Computed values

- a-SiO₂ with a surface OH coverage of 4.1 per nm², bis(ethylcyclopentadienyl)ruthenium adsorbed on a full inhibitor layer of benzoic acid (bound by PhCOOH + OH* → C7H5O2* + H2O; 3.4 per nm²), less one molecule per cell,, 1.45 nm² of surface per supercell: transition-state theory on rev-vdW-DF2//r²SCAN+rVV10 (remark: not checked against measurements; one patch of a glass that a learned potential made; the slab has a lower form; with estimated vibrations) Arrhenius desorption activation energy of the intact molecule at 250 °C 1.02 eV, log10 of the molecular desorption rate constant in s⁻¹ at 150 °C 6.1, log10 of the molecular desorption rate constant in s⁻¹ at 250 °C 8.4, log10 of the molecular desorption rate constant in s⁻¹ at 350 °C 10.0
- a-HfO₂ with a surface OH coverage of 6.7 per nm², H2O adsorbed on a full inhibitor layer of octylphosphonic acid (bound by OctPO3H2 + OH* → PC8H17O3* + H* + H2O; 5.0 per nm²), A = 1.19 nm², P = 10 Pa: transition-state theory on rev-vdW-DF2//r²SCAN+rVV10 (remark: r2SCAN+rVV10 missed its lab check on layers' densities and losses; one patch of a glass that a learned potential made) log10 of the fractional coverage of physisorbed or chemisorbed intact molecules in equilibrium with the gas at 250 °C, not counting reactions -10.9
- clean (100)-oriented TiN surface, reaction Mo(cht)(CO)3 → Mo(cht)(CO)2* + CO* (and then CO leaves to the gas; Mo(cht)(CO)3 = tricarbonyl(cycloheptatriene)molybdenum) at a full inhibitor layer of ethanol (bound by EtOH → C2H5O* + ½ H2; 6.7 per nm²), 1.78 nm² of surface per supercell: optB88-vdW//r²SCAN+rVV10 (remark: not checked against measurements; a higher saddle may lie on the way; from a constrained structure, not a true saddle) ΔETS (vs. separated reactants) 1.76 eV, ETS(inhibited) − ETS(uninhibited), each at its best site 2.60 eV
- clean W(110), WOCl4 adsorbed on a full inhibitor layer of butanethiol (bound by BuSH → C4H9S* + ½ H2; 6.1 per nm²), less one molecule per cell,, 1.48 nm² of surface per supercell: r²SCAN+rVV10 (remark: it binds more strongly between the inhibitors; the adsorbed precursor is ionized, so this holds only at about one per cell; the reference layer relaxed to a lower form) closest Cl···H contact, Cl of the molecule to H of an inhibitor 2.57 angstrom, W height of the precursor above the pristine layer's top heavy atom 1.0 angstrom, net Bader charge of the adsorbed molecule -0.76 e
- clean Cu(100), tetrakis(dimethylamido)hafnium adsorbed on a full inhibitor layer of aniline (bound by aniline → C6H6N* + ½ H2; 3.9 per nm²), A = 1.01 nm², P = 10 Pa: transition-state theory on r²SCAN+rVV10 (remark: not checked against measurements; with estimated vibrations) log10 of the fractional coverage of physisorbed or chemisorbed intact molecules in equilibrium with the gas at 250 °C, not counting reactions -8.4
- bare Ru(0001), reaction [C4H9S]* + RuCpEt(CO)2 → [C4H9S]Ru(C5H5)Et(CO)* + CO (RuCpEt(CO)2 = dicarbonyl(cyclopentadienyl)(ethyl)ruthenium) at a full inhibitor layer of butanethiol (bound by BuSH → C4H9S* + ½ H2; 5.7 per nm²), less one molecule per cell,, 1.57 nm² cell, gas at 10 Pa: transition-state theory on r²SCAN+rVV10 (remark: not checked against measurements; from a constrained structure, not a true saddle; with estimated vibrations) log k (base 10, k in s⁻¹) for the surface reaction from the adsorbed state at 250 °C -13.6
- amorphous Si3N4 with 4.3 F and 4.3 NH per nm², reaction N-H* + Hf(OtBu)4 → N-Hf(OtBu)3* + tBuOH (Hf(OtBu)4 = tetrakis(tert-butoxo)hafnium), 1.16 nm² cell: rev-vdW-DF2//r²SCAN+rVV10 (remark: r2SCAN+rVV10 missed its lab check on barriers; crowded by its periodic images; its edge-sharing tetrahedra may be unusually reactive; one patch of a glass that a learned potential made; the slab has a lower form) ΔE‡ (from the adsorbed state) 0.75 eV, ΔETS (vs. separated reactants) -0.34 eV
- Mo(110)-(2×1)-O (0.5 ML, threefold hollow sites), reaction Ru(tmm)(CO)3 → RuC6H6O2* + CO* (Ru(tmm)(CO)3 = tricarbonyl(trimethylenemethane)ruthenium) at a full inhibitor layer of (dimethylamino)trimethylsilane (bound by SiMe3(NMe2) → SiC3H9* + C2H6N*; 1.1 per nm²), less one molecule per cell,, 1.82 nm² of surface per supercell: rev-vdW-DF2//r²SCAN+rVV10 (remark: not checked against measurements; from a constrained structure, not a true saddle) ΔETS (vs. separated reactants) -0.57 eV, ETS(inhibited) − ETS(uninhibited), each at its best site -0.35 eV
- (110) face of silicon in which every outermost atom carries one hydrogen atom, reaction Si-H* + Ge2H6 → Si-GeH3* + GeH4, A = 1.25 nm², P = 10 Pa: transition-state theory on optB88-vdW//r²SCAN+rVV10 (remark: r2SCAN+rVV10 missed its lab check on sticking probabilities; a lower path may exist; with estimated vibrations) Arrhenius activation energy referenced to the adsorbed state at 250 °C 2.25 eV, log k (base 10, k in s⁻¹) for the surface reaction from the adsorbed state at 250 °C -9.5, log10 of the reaction probability per surface collision at 250 °C -22.5
- a-Al₂O₃ with a surface OH coverage of 7.2 per nm², reaction GeCl4 → GeCl3* + Cl* (with one of the surface's OH pulled off it and onto the Ge, so that the unit has no bond to the surface), A = 1.11 nm², P = 10 Pa: transition-state theory on ωB97M-V//r²SCAN+rVV10 (remark: r2SCAN+rVV10 missed its lab check on sticking probabilities; a lower path may exist; a product has no bond to the surface, and might desorb; includes a surface proton's move; one patch of a glass that a learned potential made; the product can fall back, so it assumes a further step that takes 1 s; the saddle may be that of another motion; the slab has a lower form; with estimated vibrations) log10 of the net rate per site in s⁻¹ at 150 °C, ignoring competing reactions -1.3, log10 of the net rate per site in s⁻¹ at 250 °C, ignoring competing reactions -3.3, log10 of the net rate per site in s⁻¹ at 350 °C, ignoring competing reactions -5.0, log10 of the net rate per site in s⁻¹ at 450 °C, ignoring competing reactions -6.2